formula	symmetry	functional	EFG tensor eigenvalue V$_{zz}$ for Ir [×10²¹ V/m²]	Ir-site field-gradient asymmetry parameter
Ca2EuIrO6	R-3	r2SCAN	-3.67	0.00